Calculated properties

When Cd1 Hg2 S4 Zn1 [P222_1, no. 17] is calculated with DFT (r2SCAN), the electronic dielectric permittivity ε_el (r2SCAN meta-GGA) is 7.72.
We ran DFT (r2SCAN) on Ba1 Cu2 Ge1 S2 Se2 [P3_121, no. 152] and found that its electronic dielectric permittivity ε_el (r2SCAN meta-GGA) is 7.88.
We ran DFT (r2SCAN) on Cd2GeAs4 [Pnma] and found that its electronic dielectric permittivity ε_el (r2SCAN meta-GGA) is 13.88.
We ran DFT (r2SCAN) on Cl2 O7 Sm2 Ta2 [C2/m, no. 12] and found that its electronic dielectric permittivity ε_el (r2SCAN meta-GGA) is 4.51.
We ran DFT (r2SCAN) on Sc2MoO6 [P321] and found that its electronic dielectric permittivity ε_el (r2SCAN meta-GGA) is 5.39.
When Ga5 In3 O20 Zn8 [R3m, no. 160] is calculated with DFT (r2SCAN), the electronic dielectric permittivity ε_el (r2SCAN meta-GGA) is 4.08.
We ran DFT (r2SCAN) on Ga2 In5 N7 [P2_1, no. 4] and found that its electronic dielectric permittivity ε_el (r2SCAN meta-GGA) is 7.60.
When CdAlSbSe [R3m] is calculated with DFT (r2SCAN), the electronic dielectric permittivity ε_el (r2SCAN meta-GGA) is 8.20.
We ran DFT (r2SCAN) on MgAl2GeAs4 [I-42m] and found that its electronic dielectric permittivity ε_el (r2SCAN meta-GGA) is 9.14.
We ran DFT (r2SCAN) on Li2CdGeO4 [I-42m] and found that its electronic dielectric permittivity ε_el (r2SCAN meta-GGA) is 3.39.
We ran DFT (r2SCAN) on Cu3 K1 S2 [P-3m1, no. 164] and found that its electronic dielectric permittivity ε_el (r2SCAN meta-GGA) is 5.34.
We ran DFT (r2SCAN) on antimony pentoxide [C2/c, no. 15] and found that its electronic dielectric permittivity ε_el (r2SCAN meta-GGA) is 4.45.